hexagonal Ti$_{4}$GaAlC$_{2}$ in #187, substitutional nitrogen impurity at the carbon site, 1 out of 8 by GGA-PBEsol → substitution energy E$_{sub}$ -2.36 eV
NbSeBr in F-43m, (001) surface, 15.5 Å film by GGA-PBEsol → average distance from each atom to its closest neighbor 2.575 Å, height difference between the highest and lowest nuclei in the film 13.33 Å, closest atom–atom distance 2.444 Å
Li4Al3GaC4 in P-43m by r²SCAN+D3(BJ) → hole effective mass (harmonic mean over directions) 0.493 m0, mixing energy relative to LiGaC and LiAlC in the F$\bar{4}$3m structure -0.511 meV per atom
monoclinic NbSnS$_{3}$Se in #8 by r²SCAN+D3(BJ) → lattice parameter along the a axis 13.41 Å, cell parameter along the b axis 3.596 Å, unit cell dimension c 13.13 Å, ρ 4.641 g/cc, average distance from each atom to its closest neighbor 2.476 Å, ∠(a, c) of the conventional cell 119.1 °
tetragonal ZrTi$_{3}$O$_{8}$ in #121 by GGA-PBE → ρ 4.753 g/cc, average distance from each atom to its closest neighbor 1.907 Å, lattice parameter along the a axis 4.887 Å, unit cell dimension c 10.61 Å, average nearest-neighbor distance around Ti (CN = 4) 1.902 Å
monoclinic HfVTe$_{4}$ in #10 by r²SCAN → calculated E$_{gap}$ 0.00 eV
CdSnSb2 in R3m, (11-20) surface, 9.4 Å film by GGA-PBE → ionization potential 4.54 eV
trigonal Ga$_{3}$AsSb$_{2}$ in #156, (11$\bar{2}$0) facet, 4.3 Å slab by revPBE → calculated minimum direct band gap 1.570 eV